Simulation summary

At the scalar-relativistic PBE0 level, the N + Mn system (two neutral atoms in free space) (lowest-lying state found, measured from the free-atom dissociation limit) (remark: not checked against measurements) shows an interaction potential at an internuclear distance of 0.9 Å of 30.02 eV, an interaction potential at an internuclear distance of 1 Å of 15.67 eV, an interaction potential at an internuclear distance of 1.1 Å of 7.391 eV, an interaction potential at an internuclear distance of 1.2 Å of 2.649 eV, an interaction potential at an internuclear distance of 1.3 Å of 0.142 eV and an interaction potential at an internuclear distance of 1.4 Å of -1.178 eV. At the scalar-relativistic CCSD(T) level, an isolated pair of neutral Na and Sr atoms (lowest electronic state found, relative to the separate atoms) (remark: not checked against measurements) shows an interaction potential at an internuclear distance of 0.7 Å of 300.7 eV, an interaction potential at an internuclear distance of 0.8 Å of 185.9 eV, an interaction potential at an internuclear distance of 0.9 Å of 122.0 eV, an interaction potential at an internuclear distance of 1 Å of 84.06 eV, an interaction potential at an internuclear distance of 1.1 Å of 59.64 eV and an interaction potential at an internuclear distance of 1.2 Å of 42.68 eV.